Calculated properties

[DFT-PBEsol] Na3Ag2AuC6 [C2/m]: E_f = 0.42 eV/atom
[DFT-HSE06] CaGe2P2 [R-3m], atomically thin sheet, layer count 1 (remark: doubtful: it includes the strain energy of another functional's geometry): E_f = -0.38 eV/atom
[HSE12] ordered PdIn0.75Al0.25(110) surface [P4/mmm], d_slab = 4.4 Å (remark: doubtful): density of states N(E) averaged over approximately E_F ± 0.2 eV = 0.347 states/eV per atom
[DFT-r2SCAN] Ni2CuAl3 [P4/mmm], (110) surface, 6.1 Å film: density of states N(E) averaged over approximately E_F ± 0.2 eV = 0.403 states/eV per atom
[MACE-MPA-0 (machine-learned potential)] Cr4AuGeC2 [P-6m2] (remark: without LO-TO splitting): highest-frequency Γ mode without LO–TO splitting = 433 cm^-1
[MACE-MPA-0 (machine-learned potential)] Ti3Ta4NbC4 [P3m1]: E_f = -0.63 eV/atom
[DFT-HSE06] WPt2Ni(100) surface [I4/mmm], d_slab = 5.7 Å: theoretical band gap = 0.00 eV
[DFT-r2SCAN] BiNbO4(010) surface [C2/c], d_slab = 11.2 Å: γ_surf = 0.88 J/m2
[DFT-PBEsol] Rb2SiF6(110) surface [Fm-3m], d_slab = 11.9 Å: γ_surf = 0.18 J/m2
[DFT (LDA)] Ag6SnSb [P4/mmm], Cd_{Sn} defect, on 1 of 4 sublattice sites (remark: doubtful): density of states N(E) averaged over approximately E_F ± 0.4 eV = 0.306 states/eV per atom
[DFT-r2SCAN] Hf3Rh2In3 [P-62m], Pt substituting for Rh, 1 in 6: substitutional energy = -0.43 eV
[EAM (force field)] Ta2W3Mo4 [P-3m1], (11-20) surface, 6.7 Å film: γ_surf = 2.31 J/m2
[OFR2] TaNbO5 [P2/m], neutral Ta_{Nb} defect, 28-atom supercell: theoretical largest gap near E_F = 2.054 eV, theoretical occupied-unoccupied gap = 2.054 eV
[DFT-HSE06] HfNiSi2 [P4/nmm], Au_{Ni} defect, on 1 of 8 sublattice sites (remark: doubtful: it includes the strain energy of another functional's geometry): substitutional energy = 1.62 eV
[DFT-r2SCAN] Ga3BN3P [P3m1], neutral V_{P} defect, 32-atom supercell: theoretical largest gap near E_F = 0.324 eV, theoretical occupied-unoccupied gap = 0.324 eV
[r2SCAN+SOC] ordered Hf0.5Ti1.5CAs [P3m1], Sc_{Ti} defect (site 1 of 3), on 1 of 12 sublattice sites: density of states N(E) averaged over approximately E_F ± 0.4 eV = 0.519 states/eV per atom
[PBEsol+D3(BJ)] K2BaCd2Te4(010) surface [C2/m], d_slab = 9.2 Å: CBM depth below vacuum = 2.70 eV
[HLE17] Cs2SbSnH [P-1], Ti_{Sb} defect, on 1 of 6 sublattice sites: total spin magnetic moment of the cell = 3 μ_B, largest local magnetic moment (spin contribution) = 2.184 μ_B
[SevenNet-l3i5 (machine-learned potential)] KSb2Se4 [P-1], neutral Se_{Sb} defect (3-fold site), relative to the pure elements, supercell of 28 atoms (remark: doubtful: it relaxed to a cell whose proportions differ from the given one's by over 8%): ΔE_f = 0.96 eV
[PET-OMAD-S (machine-learned potential)] TaRuRhGa [I-4m2]: E_f = -0.56 eV/atom
[DFT-r2SCAN] Ag2Al(100) surface [P4/nmm], d_slab = 8.6 Å: mean nearest-neighbour distance = 2.762 angstrom, separation of the film's two opposite outermost atomic planes = 6.947 angstrom, shortest interatomic distance = 2.732 angstrom
[DFT-HSE06] LaYIn6 [P4/mmm], Al_{In} defect (next to 8 In, 2 La and 2 Y), on 1 of 24 sublattice sites: density of states N(E) averaged over approximately E_F ± 0.4 eV = 0.387 states/eV per atom
[DFT-PBEsol] TiRu6Al5 [Cmmm], (010) surface, 12.7 Å film: E_vac − E_F = 4.77 eV
[DFT-r2SCAN] LaFeSi3(100) surface [I4mm], d_slab = 8.3 Å: density of states N(E) averaged over approximately E_F ± 0.2 eV = 0.589 states/eV per atom